First-principles data

Crystal  Symmetry  Functional  Enthalpy of formation [eV per atom]
monoclinic iron vanadium telluride (FeVTe<sub>4</sub>)  C2/m  r²SCAN+rVV10  -0.2
In2SnAs3  Imm2  r²SCAN+rVV10  -0.2